1. CHfNNb (space group P3m1): MACE-MPA-0 (machine-learned potential) VRH shear modulus G 154.7 GPa, E_Hill 389.6 GPa, elastic modulus C11 522.0 GPa, elastic modulus C12 180.8 GPa, elastic modulus C13 136.9 GPa, elastic modulus C33 479.4 GPa
2. La₃O₆Y (space group P3m1), neutral oxygen vacancy defect (site 2 of 6), supercell size: 30 atoms: PBE mean outward NN displacement Δr around the defect 0.092 Å, maximum host-atom displacement Δr_max 0.541 Å